Computed values

At the PBEsol ΔSCF on HSE06+D3(BJ) geometries level, a Sn atom (bonded to 4 O at 2.06 to 2.14 Å and 1 Al at 2.66 Å; 1.9 Å from the defect's centre; 2.0 Å into the SnO from the interface) at a regular Sn-Al bond with added H (charge +1; 0.3 Å into the SnO from the interface) in a stack of a-Al2O3/SnO(001) (remark: atoms' shifts narrowly missed their lab check; one small model of the interface; the passivant doesn't stay bonded at the defect; the named bond stays whole, and another breaks) shows a ΔEB(Sn 3d) relative to the same atom in the defect-free system of 0.07 eV, an initial-state Sn 3d binding energy shift relative to the same atom in the defect-free structure of 0.07 eV and a contribution of final-state screening to the tin 3d XPS shift compared with the same atom without the defect of 0.00 eV.
At the r2SCAN ΔSCF level, the (Sb(Si)–Sn(Ge)) defect complex in zinc-blende Si0.5Ge0.5 (F-43m) (an ordered alloy, charge +1, atom: Sn with 3 Si at 2.53 Å and 1 Sb at 2.75 Å, part of the defect) (remark: such values missed their lab check, which had only other elements; the reference defect: metastable, as the same atoms form a lower defect; one k-point can split like atoms by about 0.3 eV) shows a Sn 3d binding energy minus that of tin substituting for germanium in charge state 0 of 0.51 eV, an initial-state term of ΔEB(Sn 3d) (reference: Sn on the Ge site, defect charge 0) of 0.53 eV and a final-state contribution to the Sn 3d core-level shift relative to Sn on the Ge site in charge state 0 of -0.02 eV.